First-principles data

Calculations on a carbon-on-silicon antisite (C_Si) in 4H-SiC (P6₃mc) (4H polytype, charge 0, C3v symmetry, atom: the defect's C, with 4 C as neighbours) with DFT (r2SCAN) yield a largest wavenumber from the one-atom partial Hessian (rest of the lattice frozen) of 696 cm⁻¹, an Einstein wavenumber along the intermediate principal axis (all other atoms fixed) of 690 cm⁻¹ and a ν̃_E (softest axis, all other atoms fixed) of 685 cm⁻¹.
With DFT (r2SCAN), we obtain for a substitutional carbon atom paired with a carbon interstitial (C_Si–Cᵢ) in diamond cubic Si (Fd3̄m) (charge 0, D2d symmetry, atom: one of the defect's two C, with 1 C and 2 Si as neighbours) (remark: the ground state's spin is unsure) a largest wavenumber from the one-atom partial Hessian (rest of the lattice frozen) of 870 cm⁻¹, an Einstein wavenumber along the intermediate principal axis (all other atoms fixed) of 678 cm⁻¹ and a ν̃_E (softest axis, all other atoms fixed) of 350 cm⁻¹.